Simulation summary

## trigonal Ga2PSb (P3m1, No. 156), at the lattice parameters of Al2PSb
PBE results
softest optical mode frequency at q = 0 (negative if unstable): 48.76 cm^-1